{"formula": "tetragonal NbPt₉Zn₂", "sg": "No. 123", "case": "Zn-site Li, on 1 of 4 sublattice sites", "xc": "HSE", "DOS near EF (about ±0.4 eV) [states/eV per atom]": 0.509}
{"formula": "monoclinic InGa₂AlP₄", "sg": "No. 6", "case": "In-site Pb, on 1 of 4 sublattice sites", "xc": "DFT-LDA", "remark": "doubtful: it includes the strain energy of another functional's geometry", "ΔE_sub [eV]": 1.69}
{"formula": "orthorhombic Ru₄SiGe", "sg": "No. 31", "xc": "GGA-PBEsol", "formation energy [eV atom⁻¹]": -0.27}
{"formula": "Yb4Os7Ge6", "sg": "Im-3m", "xc": "TASK", "DOS near EF (about ±0.4 eV) [states/eV per atom]": 0.757}